1. 2×1-reconstructed Si(100) with both atoms of each dimer terminated by one H apiece, reaction Si-H* + Si3H8 → Si-SiH3* + SiH3(SiH3), 1.18 nm² cell, gas at 10 Pa: transition-state theory on r²SCAN+rVV10 (remark: this method missed its lab check on sticking probabilities) Arrhenius activation energy at 250 °C, relative to the adsorbed state 2.10 eV, log10 of the pre-exponential factor for the reaction from the adsorbed state in s⁻¹ at 250 °C 12.7, log10 of the forward rate constant from the adsorbed state (s⁻¹) at 250 °C -7.6, log k_b (base 10, backward reaction, s⁻¹) at 250 °C -8.7, log10 of the reactive sticking coefficient at 250 °C -21.4
2. amorphous Si3N4 with 4.3 NH2 and 4.3 NH per nm², reaction N-H* + Ru(EtCp)2 → N-Ru(EtCp)* + EtCpH (Ru(EtCp)2 = bis(ethylcyclopentadienyl)ruthenium) at a full inhibitor layer of HCOOH (bound by HCOOH + NH2* → CHO2* + NH3; 4.3 per nm²), less one molecule per cell,, 1.16 nm² cell, gas at 10 Pa: transition-state theory on optB88-vdW//r²SCAN+rVV10 (remark: not checked against measurements; an unconfirmed saddle; crowded by its periodic images; its edge-sharing tetrahedra may be unusually reactive; one patch of a glass that a learned potential made; the slab has a lower form; with estimated vibrations) Arrhenius activation energy at 250 °C, relative to the adsorbed state 2.76 eV, log10 of the forward rate constant from the adsorbed state (s⁻¹) at 250 °C -13.6